First-principles data

We ran ωB97M-V//r2SCAN+rVV10 on dimethylbis(methylcyclopentadienyl)hafnium adsorbed on a full inhibitor layer of acetic acid (bound by AcOH + OH* → C2H3O2* + H2O; 3.4 per nm²) on a-SiO2 (4.1 OH/nm²) (surface cell area 1.45 nm²) (remark: not checked against measurements; one patch of a glass that a learned potential made; the slab has a lower form) and found that its adsorption energy of the intact molecule, negative when bound is -0.98 eV.

When tetrakis(dimethylamido)hafnium adsorbed on a full inhibitor layer of pyridine (bound by pyridine → pyridine*; 2.5 per nm²) on clean Ru(0001) (surface cell area 1.57 nm²) is calculated with r2SCAN+rVV10 (remark: not checked against measurements), the adsorption energy of the intact molecule, negative when bound is -0.96 eV.

When butanethiol adsorbed on a-Si3N4 with 4.3 NH2/nm² and 4.3 NH/nm² (surface cell area 1.16 nm²) is calculated with HSE06-D3(BJ)//r2SCAN+rVV10 (remark: not checked against measurements; one patch of a glass that a learned potential made; the slab has a lower form), the adsorption energy of the intact molecule, negative when bound is -0.88 eV.

When WCl5 adsorbed on a full inhibitor layer of aniline (bound by aniline → C6H6N* + ½ H2; 2.0 per nm²) on clean W(110) (surface cell area 1.48 nm²) is calculated with rev-vdW-DF2//r2SCAN+rVV10 (remark: not checked against measurements; the inhibitors move aside, over an unknown barrier), the adsorption energy of the intact molecule, negative when bound is -4.13 eV.